First-principles data

- KEuHgSb (potassium europium mercury antimonide) (No. 216): HSE06 theoretical band gap 1.09 eV
- intermetallic Hf4VZn3 (No. 123): r2SCAN theoretical band gap 0.00 eV
- Ca3Pd2Au7 (R-3m): r2SCAN theoretical band gap 0.00 eV
- CaPaV2O8 (calcium protactinium vanadium oxide) (No. 119): HSE06 theoretical band gap 1.28 eV